crystal	space group	case	theory	third- to second-order force ratio F$_{3}$/F$_{2}$ in percent at classical thermal displacements	% of heat-carrying phonon scattering from 4ph processes	Wigner coherence term as a percentage of total κ$_{L}$
SrSiTeO$_{6}$	P312	T/K = 600	r2SCAN	16	10	7
monoclinic GeAs	C2/m	at 300 K	r²SCAN+rVV10	15	7	0.00
RbBi$_{3}$S$_{5}$	Pnma	T/K = 300	r²SCAN+rVV10	20	14	33
Co$_{21}$Ge$_{2}$B$_{6}$	Fm-3m	T/K = 300	r2SCAN	17	6	7